Simulation summary

CdZn3Ga4Sb4Te4 (space group R3m, No. 160) | r2SCAN+rVV10 | formation energy -0.35 eV atom⁻¹
Sr2HgGa (space group Fm-3m, No. 225) | r²SCAN | formation energy -0.49 eV atom⁻¹
HfPdAu (space group P4/nmm) | r²SCAN | formation energy -0.80 eV atom⁻¹
BiRhO3 (space group R3c, No. 161) | r²SCAN | formation energy -1.06 eV atom⁻¹